the (1 0 0) η-carbide-type OTi3Zn3 surface was studied in r²SCAN, where its specific surface energy equals 2.0 J m-2.
Within r2SCAN+rVV10, the (11-20) face of YAlO3 (yttrium orthoaluminate) in P63cm, no. 185 is found to have a specific surface energy of 1.0 J m-2.